First-principles data

When monoclinic IrTiZn2 (P2_1/m) is calculated with rVV10, the average DOS within approximately ±0.2 eV of the Fermi level is 0.419 states/eV per atom.
We ran DFT-r2SCAN on a (10-10) film of SnTi2 (about 8 Å thick, with Ga for the outermost Sn) and found that its average DOS within approximately ±0.2 eV of the Fermi level is 0.779 states/eV per atom, its spin polarization around the Fermi energy is 18.18 % and its highest spin magnetic moment among all atomic sites is 0.654 μB.
We ran DFT (LDA) on the tetragonal Au3InSb2(001) surface (I4/mmm) (8.6 Å film) and found that its average DOS within approximately ±0.2 eV of the Fermi level is 0.398 states/eV per atom.
When NaCl-type neptunium monotelluride is calculated with r2SCAN+SOC, the average DOS within approximately ±0.2 eV of the Fermi level is 2.149 states/eV per atom, the highest spin magnetic moment among all atomic sites is 3.937 μB and the maximum on-site orbital magnetic moment (absolute value) is 1.794 μB.
We ran SG4 on the (010) surface of PdCu5Zn6 (Cmmm) (11.4 Å film) and found that its average DOS within approximately ±0.2 eV of the Fermi level is 0.371 states/eV per atom.
When the (0001) surface of Ba3Sr3Ca (P63/m) (10.3 Å film) is calculated with DFT-HSE06, the average DOS within approximately ±0.2 eV of the Fermi level is 1.315 states/eV per atom.
When rhombohedral titanium diselenide (R-3m) is calculated with r2SCAN+D3(BJ), the average DOS within approximately ±0.2 eV of the Fermi level is 0.220 states/eV per atom and the ⟨v_F⟩ is 3.566 10⁵ m/s.
We ran HSEsol on the tetragonal CuIr4(101) surface (I4/m) (12.8 Å film) and found that its average DOS within approximately ±0.2 eV of the Fermi level is 0.570 states/eV per atom.
We ran DFT-r2SCAN on GaAlNAs (P2221) and found that its average DOS within approximately ±0.2 eV of the Fermi level is 0.146 states/eV per atom.
We ran DFT-PBEsol on a (001) film of HfAg (about 13 Å thick, with Ta for the outermost Hf) and found that its average DOS within approximately ±0.2 eV of the Fermi level is 0.898 states/eV per atom.
We ran HSEsol on the cubic Cu2MgSc(110) surface (Fm-3m) (8.9 Å film) and found that its average DOS within approximately ±0.2 eV of the Fermi level is 0.572 states/eV per atom.
We ran TM on the tetragonal Ge2Ni2Zr(100) surface (P4/nmm) (3.8 Å film) and found that its average DOS within approximately ±0.2 eV of the Fermi level is 0.896 states/eV per atom.